DFT results

Compound  Symmetry  Case  Method  Remark  Result
B diffusion along the Σ3 (110) twist grain boundary in bcc W  -  -  RPBE  the same calculation in r2SCAN missed its lab check  migration barrier of the interstitial B (along [1-12]) 1.90 eV; migration barrier of the interstitial B (along [1-1-1]) 2.40 eV
HCOOH(ads) → CHOH(ads) + O(ads) on Ru(0001) with 0.6 nm⁻² of preadsorbed para-cymene  -  1.59 nm² cell, cymene: p-cymene  harmonic transition-state theory on RPBE//rev-vdW-DF2  any barrier to entering the layer is left out  log10 of the reaction probability per collision from the gas (300 °C, if the layer doesn't block it) -10.9
amorphous Ga-Zn oxide (Ga:Zn = 2:1)  -  O atom (neighbours Ga at 1.83 Å (which has 5 O), Ga at 1.88 Å (5 O), Zn at 1.91 Å (4 O)), defect-free, quenched sample 7, 1 eV broadening, energy scale calibrated to ZnO's measured peak  r2SCAN with a full core hole  such values missed their lab check; a learned potential made the glass  onset of the O K-edge absorption (where the cross-section reaches 0.25 Mb) 532.73 eV; centroid of the O K-edge absorption (over 528 to 548 eV) 539.22 eV; peak energy of the O K-edge absorption (1st of 2 peaks) 534.8 eV; peak energy of the O K-edge absorption (2nd of 2 peaks) 546.1 eV
β-Si3N4  P6_3/m, hexagonal  carbon incorporated on the nitrogen sublattice complexed with carbon incorporated on the nitrogen sublattice, ground-state configuration in each charge state  DD-r2SCAN  not checked against measurements  lowest principal value of the elastic dipole (positive if it expands the crystal) (charge 0) -9.3 eV; middle principal value of the elastic dipole (positive if it expands the crystal) (charge 0) 14.2 eV; highest principal value of the elastic dipole (positive if it expands the crystal) (charge 0) 14.2 eV
wurtzite GaN with Li on 4.17% of the cation sites and Si on 8.33% of the cation sites  -  stress-free, one quasi-random Ga42Si4Li2N48 cell  HSE06 on r2SCAN+rVV10 geometries  this method missed its lab check  calculated band gap (counting any defect levels) 2.87 eV
SiC  P6_3mc, hexagonal  As_Si at the Si core of the basal-plane 90° Shockley partial dislocation, 4H polytype, Burgers vector 1/3⟨1-100⟩, line along ⟨11-20⟩, glide plane (0001), core structure: glide set, with the single-period reconstruction, one defect per 12.3 Å of line  r2SCAN meta-GGA  -  distance from As to its nearest atom (in the bulk, charge +1) 1.92 Å; Löwdin charge of As (in the bulk, charge +1) 1.20 e
aqueous-phase reaction between S(O)2(OH)(OOH) and GeH(SiH3)3 forming H2SO4 and Ge(OH)(SiH3)3  -  undissociated species, c = 1 mol/L, pure H2O as implicit solvent only  ωB97M-V/C-PCM//B3LYP-D4  checked against only a few measurements  Gibbs energy of reaction at 25 °C -355.6 kJ/mol
monoclinic HfO2  P2_1/c, monoclinic  interstitial hydrogen atom complexed with scandium incorporated on the hafnium sublattice, charge +1, spin 1/2, about C1 symmetry, nucleus: Hf with 7 O at 2.05 to 2.21 Å, 2.19 Å from the atom with the most spin  PBEsol on HSE06 geometries  the isotropic part lacks core polarization  isotropic ¹⁷⁷Hf hyperfine coupling a -12.2 MHz; axial ¹⁷⁷Hf hyperfine coupling b (A∥ = a + 2b) -0.37 MHz
aqueous Ga-O scission with HCl as the etching species (GaCl2(H2O)-OGa(OH)2(H2O) cluster for Ga2O3)  -  explicit solvation by 3 extra waters, 1 molar etchant in preassociated form, bond from metal to entering group formed first  PBE0-D3(BJ)/SMD//B3LYP-D4  this method missed its lab check; the change with temperature is unreliable; the metal has fewer neighbors than in many solids, so may react far more easily than its film; the metal may hold too few waters; ωB97M-V's barriers on metals are below measured ones; forms with a further bridge, which can be much lower, were left out  log10 of the Eyring rate per bond in s⁻¹ (80 °C, 1 mol/L of preassociated etchant) 6.4
hexagonal La2O3  -  interstitial hydrogen atom complexed with zirconium incorporated on the lanthanum sublattice, charge +1, spin 1/2, about C1 symmetry, nucleus: Zr with 5 O at 2.05 to 2.22 Å and 1 H at 2.42 Å, part of the defect, 2.42 Å from the atom with the most spin  PBEsol on HSE06 geometries  not checked against measurements; this charge is never the stable one  quadrupole coupling eQVzz/h of ⁹¹Zr -45.0 MHz
amorphous GeSe2  -  reaction Se-Se + H2S → Se-SH + H-Se of one molecule with one Se-Se bond, at one 2.35 Å bond picked as typical, with the attacked Se bonded to 1 Se and 1 Ge, and the leaving Se to 1 Se and 1 Ge at an angle of 94° to the bond, with the molecule beside it, before it reacts  r2SCAN+rVV10  a learned potential made the glass  Bader charge of the attacked Se -0.22 e; Bader charge of the leaving Se -0.20 e; Bader charge of the molecule's S 0.00 e; Bader charge of the transferred H -0.01 e
low-density a-InGaZnO4 (ρ = 5.53 g/cm³)  -  Ga atom (neighbours O at 1.83, 1.84, 1.86 and 1.91 Å; nearest metal In at 3.02 Å; 5.27 Å from the defect) at an O vacancy holding one H (charge 0; as H on metal; the missing O was bonded to 1 In and 2 Zn; nearest metals Zn at 1.5 Å, Zn at 2.2 Å, In at 2.3 Å, Ga at 3.0 Å and Zn at 3.4 Å)  HSE06 on r2SCAN geometries  a learned potential made the glass; it may ionize in a larger cell; this form is never the stable one in HSE06  net s spin on the atom (in its PAW sphere) 0.002 electrons; net p spin on the atom (in its PAW sphere) 0.003 electrons; net d spin on the atom (in its PAW sphere) 0.001 electrons
amorphous In-Ga-Zn oxide (In:Ga:Zn = 2:1:3)  -  Ga atom (bonded to 4 O at 1.81 to 1.89 Å), defect-free, quenched sample 6  r2SCAN meta-GGA  such values missed their lab check; a learned potential made the glass  quadrupole coupling C_Q of ⁷¹Ga 15.3 MHz; field-gradient asymmetry η 0.28
amorphous In-Ga-Zn-O (In:Ga:Zn = 3:2:1)  -  O atom (bonded to 2 In and 2 Ga; 3.99 Å from the defect) at an O vacancy holding one H (charge -1; as H on metal; the missing O was bonded to 2 In and 2 Ga; nearest metals Ga at 1.7 Å, Ga at 1.9 Å, In at 2.9 Å, In at 3.4 Å and In at 3.4 Å)  r2SCAN meta-GGA  such values missed their lab check; a learned potential made the glass; it may ionize in a larger cell; metals trap two of the electrons, and in HSE06 such forms are almost never as stable as charge +1; includes a lasting rearrangement of the glass  quadrupole coupling C_Q of ¹⁷O -3.42 MHz; field-gradient asymmetry η 0.36
β-Ga2O3  C2/m  Al on Ga's site next to Mg on Ga's site, charge +1, spin 1, on the Ga site with 6 O at a mean 2.00 Å and the Ga site with 6 O at a mean 2.00 Å, about C1 symmetry, nucleus: O with 2 Ga at 1.86 to 1.87 Å and 1 Al at 1.88 Å, 5.12 Å from the atom with the most spin  HSE06 hybrid DFT  -  isotropic ¹⁷O hyperfine coupling a -5.20 MHz; axial ¹⁷O hyperfine coupling b (A∥ = a + 2b) -4.96 MHz; quadrupole coupling eQVzz/h of ¹⁷O 5.87 MHz; field-gradient asymmetry η 0.14; net spin on the atom (in its Voronoi cell) 0.055 electrons; net s spin on the atom (in its PAW sphere) 0.002 electrons
H_i migration along the (113) twin boundary of C54-phase TiSi2  -  cell setting with a < b < c  r2SCAN meta-GGA  not checked against measurements  migration barrier (along [1-10]) 0.89 eV; migration barrier (in the plane, perpendicular to [1-10]) 0.94 eV; migration barrier in the easiest direction minus the bulk's 0.50 eV; migration barrier in the easiest direction minus the bulk's, plus the segregation energy -0.10 eV